Ba<sub>3</sub>Bi<sub>2</sub>N<sub>2</sub>Sr<sub>3</sub> [P6<sub>3</sub>/mmc] | r2SCAN+rVV10 | incompressibility 39 GPa
BiO<sub>5</sub>V [C2/c] | r2SCAN+U | D<sub>calc</sub> 5.14 g/cm^3 | formation energy ΔE<sub>cp</sub> relative to the most competing phases 178 meV per atom
BiO<sub>64</sub>Zr<sub>31</sub> [Amm2] | r²SCAN | calculated band gap E<sub>g</sub> 1.23 eV
As<sub>2</sub>GaInPd<sub>10</sub> [P4/mmm] | r²SCAN | D<sub>calc</sub> 10.51 g/cm^3 | formation energy ΔE<sub>cp</sub> relative to the most competing phases 1 meV per atom | E<sub>coh</sub> 4.23 eV atom⁻¹ | DOS at the Fermi level 0.14 per eV per atom
Ni<sub>18</sub>Sb<sub>17</sub>Si [P-62m] | r²SCAN | formation energy ΔE<sub>cp</sub> relative to the most competing phases 23 meV per atom
BiClHgO<sub>2</sub> [P2<sub>1</sub>/m], (100) surface | r2SCAN+rVV10 | valence band maximum below the vacuum level 6.82 eV
CuN<sub>2</sub>O<sub>6</sub> [Fdd2] | r2SCAN+U+rVV10 (remark: the magnetic order is undecided) | net spin moment 0.00 μ_B/atom
Hg3TeSe2 [C2] | r2SCAN+D4 | mean atomic volume 28.5 Å³ per atom
Al<sub>3</sub>GaTe<sub>6</sub> [P1] | r²SCAN | D<sub>calc</sub> 4.66 g/cm^3 | formation energy ΔE<sub>cp</sub> relative to the most competing phases 14 meV per atom | E<sub>coh</sub> 3.23 eV atom⁻¹
AlGaP<sub>2</sub> [Pmc2<sub>1</sub>], (110) surface | r²SCAN | surface formation energy 0.85 J/m^2
CsHf<sub>6</sub>N<sub>12</sub>RbSc<sub>4</sub> [Pmma] | r²SCAN | formation energy -1.82 eV atom⁻¹
Sr3As8Te3 [C2/m] | r2SCAN+rVV10 | net spin moment 0.00 μ_B/atom
HePTa<sub>4</sub> [I422], nonmagnetic calculation | r²SCAN | calculated band gap E<sub>g</sub> 0.00 eV
Cl<sub>4</sub>NaOTa [C2] | r2SCAN+rVV10 | formation energy -2.09 eV atom⁻¹
CoLa [R-3m] | r²SCAN | formation energy -0.03 eV atom⁻¹
NbPd<sub>2</sub>Pt [Pmn2<sub>1</sub>] | r²SCAN | rigidity modulus 83 GPa | modulus of elasticity 223 GPa